formula	system	theory	remark	result
a bilayer of GaSe-type GaInS2 (S-In-Ga-S from the bottom) on HfSe2 in AbC CaaC stacking	sites lettered from the bottom, anions in capitals, strained to a common lattice	LDA	not checked against measurements	energy relative to AbC AbbA stacking 71.46 meV per unit cell; perpendicular distance between facing atomic planes of neighbouring layers 3.530 angstrom; potential step (top vacuum minus bottom vacuum) 439.5 mV
bilayer of GaSe-type Ga2SeTe (Se-Ga-Ga-Te from the bottom) on SnSe2 in AbC CaaC stacking	stacking sequence read from the bottom up, capital letters denote anions, lattice-matched by strain	rev-vdW-DF2	not checked against measurements; rough, as the gap is nearly or fully closed; sensitive to the choice of valence shells	energy relative to AbC AbbA stacking 92.95 meV per unit cell; perpendicular distance between facing atomic planes of neighbouring layers 3.825 angstrom
bilayer of GaSe-type Ga2SeTe (Te-Ga-Ga-Se from the bottom) on ZrSe2 in AbC BccB stacking	stacking sequence read from the bottom up, capital letters denote anions, lattice-matched by strain	optB86b-vdW	not checked against measurements; rough, as the gap is nearly or fully closed; sensitive to the choice of valence shells	energy relative to AbC AbbA stacking 17.72 meV per unit cell; perpendicular distance between facing atomic planes of neighbouring layers 3.290 angstrom